DFT results

Li/P co-substituted wurtzite AlN with cation-site fractions of 8.33% Li and 8.33% P, zero pressure, one Al$_{40}$Li$_{4}$P$_{4}$N$_{48}$ SQS | r2SCAN meta-GGA | √(C$_{33}$^D/ρ): 9.85 km/s